Calculated properties

HSE06 gives a slab cut parallel to the (0001) plane of Pd3Cu (about 9 Å thick, with Mn for the outermost Cu) (remark: doubtful) a density of states within about 0.2 eV of the Fermi energy of 0.378 states/eV per atom.
TM predicts that triclinic SnHgS2 in P-1 has a density of states within about 0.2 eV of the Fermi energy of 0.345 states/eV per atom.
LDA predicts that the (10-10) face of hexagonal Sc2ZrO in P63/mmc (13.6 Å film) has a density of states within about 0.2 eV of the Fermi energy of 0.980 states/eV per atom.
r2SCAN gives tetragonal V4MoMn5 in P4/mmm a density of states within about 0.2 eV of the Fermi energy of 0.439 states/eV per atom.
HSE06 predicts that the (11-20) face of rhombohedral Ru2CoNi in R-3m (5.2 Å film) has a density of states within about 0.2 eV of the Fermi energy of 0.436 states/eV per atom, a spin polarization near the Fermi level of 0.24 % and a maximum local spin moment of 2.232 μ_B.
PBEsol predicts that a slab cut parallel to the (11-20) plane of AuSnAs (about 8 Å thick (on the ordered crystal's own axes), with Hg for the outermost Au) has a density of states within about 0.2 eV of the Fermi energy of 0.397 states/eV per atom.
r2SCAN gives the (100) surface of Mn3Co2 in C2/m (8.2 Å film) (remark: doubtful) a density of states within about 0.2 eV of the Fermi energy of 1.459 states/eV per atom.
r2SCAN gives the (010) face of orthorhombic Ca6Pt5Ag in Cmmm (7.3 Å film) (remark: doubtful: the k-mesh, or the interpolation on it, may be too coarse) a density of states within about 0.2 eV of the Fermi energy of 0.250 states/eV per atom.
HSE06 gives the (110) face of tetragonal Fe5PtPd3Ni in P4mm (5.6 Å film) a density of states within about 0.2 eV of the Fermi energy of 0.288 states/eV per atom, a spin polarization near the Fermi level of -26.54 % and a maximum local spin moment of 3.606 μ_B.
r2SCAN+rVV10 gives the (100) face of tetragonal NbNiSi in P4/nmm (7.1 Å film) a density of states within about 0.2 eV of the Fermi energy of 0.903 states/eV per atom.
LDA gives the (100) face of tetragonal UCu2Si2 in I4/mmm (5.8 Å film) a density of states within about 0.2 eV of the Fermi energy of 1.869 states/eV per atom and a spin polarization near the Fermi level of 65.52 %.
LDA predicts that the (010) face of orthorhombic Ti3C2N in Immm (10.6 Å film) has a density of states within about 0.2 eV of the Fermi energy of 0.215 states/eV per atom.
r2SCAN+rVV10 predicts that monoclinic ordered Hf0.5Ti0.5MoN2 in C2/m has a density of states within about 0.2 eV of the Fermi energy of 0.405 states/eV per atom.
HSE06 predicts that a slab cut parallel to the (110) plane of Zr5NO2 (about 10 Å thick (on the ordered crystal's own axes), with Se for the outermost O) has a density of states within about 0.2 eV of the Fermi energy of 0.473 states/eV per atom.
PBEsol gives a slab cut parallel to the (100) plane of RhPd4Ni4 (about 8 Å thick (on the ordered crystal's own axes), with Pt for the outermost Ni) a density of states within about 0.2 eV of the Fermi energy of 1.681 states/eV per atom, a spin polarization near the Fermi level of -30.04 % and a maximum local spin moment of 0.837 μ_B.
rVV10 predicts that the (110) face of orthorhombic MgZrCo in Cmcm (12.4 Å film) has a density of states within about 0.2 eV of the Fermi energy of 0.831 states/eV per atom.
MS-PBEl predicts that tetragonal CrRh2 in I4/mmm has a density of states within about 0.2 eV of the Fermi energy of 0.887 states/eV per atom and a mean Fermi speed of 4.771 10⁵ m/s.
HSEsol gives tetragonal Pd8Au in I4/mmm a density of states within about 0.2 eV of the Fermi energy of 1.223 states/eV per atom.
PBEsol predicts that the (111) face of cubic PdIn2 in Fm-3m (14.7 Å film) has a density of states within about 0.2 eV of the Fermi energy of 0.388 states/eV per atom.
r2SCAN gives the (110) face of CsCl-type neptunium monotelluride (10.4 Å film) a density of states within about 0.2 eV of the Fermi energy of 0.548 states/eV per atom, a spin polarization near the Fermi level of 68.45 % and a maximum local spin moment of 4.458 μ_B.
r2SCAN+D3(BJ) gives an isolated sheet of monoclinic NiV2Se6 in C2/m (2 layers) a density of states within about 0.2 eV of the Fermi energy of 0.290 states/eV per atom.
TASK gives hexagonal Sc3Ru2NiSn3 in P-62m a density of states within about 0.2 eV of the Fermi energy of 0.580 states/eV per atom.
EV93 gives the (100) face of monoclinic Fe2Pt4Pd3 in C2/m (8.2 Å film) a density of states within about 0.2 eV of the Fermi energy of 0.810 states/eV per atom, a spin polarization near the Fermi level of -24.47 % and a maximum local spin moment of 3.341 μ_B.
WC predicts that the (10-10) surface of MgFe2 in P63/mmc (12.4 Å film) has a density of states within about 0.2 eV of the Fermi energy of 0.932 states/eV per atom, a spin polarization near the Fermi level of -40.05 % and a maximum local spin moment of 2.916 μ_B.